DFT results

Calculations on VMoPt14 (space group P4/mmm) with r2SCAN yield a density of states at the Fermi level with spin-orbit coupling of 1.02 per eV per atom. Calculations on CaY4Se5 (space group R-3m) with r2SCAN yield a ρλ product along the least favorable axis of 78.0 ×10⁻¹⁶ Ω m². With r²SCAN+rVV10, we obtain for Na4SeS (space group I41/amd) a shortest Na–S bond length of 2.83 Å and a shortest Na–Se bond length of 2.90 Å. Calculations on Ca2NpN3 (space group C2/m) with r2SCAN yield a magnitude of the Np spin magnetic moment with spin-orbit coupling of 1.83 μB and a total spin moment M_spin with spin–orbit coupling (SOC) of 1.87 μB per formula unit. With r2SCAN, we obtain for Gd6Al2GeS14 (space group P3) a number of electrons in occupied 4p states per Ge atom of 2.2, a number of electrons in occupied 3p states per S atom of 4.7 and a VBM-referenced center of mass of the occupied S 3p partial DOS of -2.12 eV. With r2SCAN, we obtain for TlSc2F7 (space group Cmmm) an effective mass of electrons of 2.70 m0. Calculations on Mn5Pd4Pt (space group Pmmm) with r2SCAN yield a highest spin moment in any atom-centred sphere of 4.12 μB. Calculations on ZrTi3Rh2 (space group P4mm) with r2SCAN yield a Vzz(Zr) of 0.34 ×10²¹ V/m², an asymmetry parameter of the electric field gradient at Zr of 0.00, an abs(CQ) for Zr of 1.45 MHz and a maximum zirconium nuclear quadrupole resonance (NQR) frequency of 0.436 MHz.